Au2ZnGeS2Se2 [Fmm2] by PBEsol -> formation energy -0.2 eV/atom